Crystal	System	Method	Remark	Result
otherwise clean Ge(001)-2×1	reaction H* + H* → H2(g) (recombinative desorption) at the two atoms of one dimer (Ge-H and Sn-H), 2.56 nm² cell	RPBE//r2SCAN+rVV10	not checked against measurements; the surface rearranged as it relaxed	reaction energy (to the separated products) 0.32 eV; reaction energy (to the adsorbed products, before desorption) 0.34 eV; desorption energy of the gaseous product -0.02 eV
silanol-terminated SiO$_{2}$(101) in the α-cristobalite structure, α$_{OH}$ = 4.9 OH/nm² (single silanols only)	reaction O-Sn(NMe2)3* + O → O-Sn(NMe2)2(NMeCH2)* + OH (hydrogen abstraction by a radical; following O-H* + Sn(NMe2)4 → O-Sn(NMe2)3* + HNMe2; the grafted Sn is bonded to one O of the surface), cell cross-section 1.63 nm² parallel to the surface	HSE06-D3(BJ)//r2SCAN+rVV10	not checked against measurements	reaction energy (from the separated reactants to the separated products, at the best site found) -0.55 eV
clean copper (111) surface	reaction HfCp(OMe)3 → Hf(OMe)3* + C5H5* (HfCp(OMe)3 = (cyclopentadienyl)trimethoxohafnium), cell footprint 0.88 nm²	optB88-vdW//r2SCAN+rVV10	not checked against measurements	reaction energy (from the separated reactants to the adsorbed products) -1.29 eV
the reaction MoO(N(CH3)2)* → Mo(N(CH3)2)* + O* on Mo(111)	-	RPBE//rev-vdW-DF2	this method puts whole depositions too far uphill	reaction energy (each species adsorbed separately) 0.36 eV
ligand-loss step Al(CH$_{3}$CH(CH$_{2}$)CH$_{3}$)3Cl(ad) → Al(CH$_{3}$CH(CH$_{2}$)CH$_{3}$)2Cl(ad) + CH$_{3}$CH(CH$_{2}$)CH$_{3}$(ad) on the Al-terminated RuAl(100) slab	-	rev-vdW-DF2	this method puts whole depositions too far uphill	reaction energy (each species adsorbed separately) -0.48 eV
reaction TiCp(NH)Cl* → TiCp(NH)* + Cl* on N/Ti-terminated TiN(100)	-	optB88-vdW//rev-vdW-DF2	this method puts whole depositions too far uphill	reaction energy (each species adsorbed separately) 0.83 eV
decomposition of surface-bound SiBr to Br* and Si* on Si-terminated NbSi$_{2}$ (10$\bar{1}$2)	-	r2SCAN+rVV10//rev-vdW-DF2	not checked against measurements	reaction energy (each species adsorbed separately) -0.18 eV
Mo(NH)(CO)$_{3}$* → MoN(CO)$_{3}$* + H* on the Mo/N-terminated β-Mo$_{2}$N(001) surface	-	rev-vdW-DF2	this method puts whole depositions too far uphill	reaction energy (each species adsorbed separately) 0.26 eV